We ran r2SCAN+rVV10 on Zr2Hf2Y3CsN8 in R-3m, #166 and found that its formation energy is -1.87 eV per atom.
We ran r2SCAN+rVV10 on La2NaSb3SeI in C2/m, #12 and found that its formation energy is -1.38 eV per atom.
We ran DFT-r2SCAN on trinickel boride in I-4, #82 and found that its formation energy is -0.20 eV per atom. In experiments on Ni3B (orthorhombic, Pnma), the formation enthalpy is -88.9 kJ/mol (298 K).
When W5TaNa2N8 in P6_3/mmc, #194 is calculated with DFT-r2SCAN, the formation energy is -0.69 eV per atom.
When Ir3CuBe4 in Im-3m is calculated with DFT-r2SCAN, the formation energy is -0.54 eV per atom.
We ran DFT-r2SCAN on Sc17KSe25 in P1, #1 and found that its formation energy is -1.93 eV per atom.
We ran DFT-PBEsol on Pt2Cr2N in P6_3/mmc, #194 and found that its formation energy is -0.44 eV per atom.
When Si2N2Te in Cmc21 is calculated with DFT-r2SCAN, the formation energy is -0.73 eV per atom.
We ran r2SCAN+rVV10 on ordered Sn0.125Ge0.5Si0.375 in P6_3mc, #186 and found that its formation energy is 0.06 eV per atom.
When Sc7Ga(AsO4)8 in I-42m is calculated with DFT-r2SCAN, the formation energy is -2.34 eV per atom.
We ran DFT-r2SCAN on Rb3Ba5TiNb2VO17 in P1, #1 and found that its formation energy is -2.86 eV per atom.
When Cr8O21 in P-1 is calculated with r2SCAN+U, the formation energy is -1.69 eV per atom. As measured, Cr8O21 (P-1) has a formation enthalpy of -4677.7 kJ/mol, or -1.6718 eV/atom (298 K).
We ran DFT-r2SCAN on Ba4La2Cu5TaO14 in P4/mbm and found that its formation energy is -2.40 eV per atom.
When Nb2Cu2TlRb3O2Te6 in P2_1, #4 is calculated with DFT-r2SCAN, the formation energy is -1.07 eV per atom.
When Sn16Ti8O47S in Amm2, #38 is calculated with DFT-HSE06, the formation energy is -2.10 eV per atom.
We ran r2SCAN+rVV10 on Ga2Zn3Ge3As8 in P-4, #81 and found that its formation energy is -0.27 eV per atom.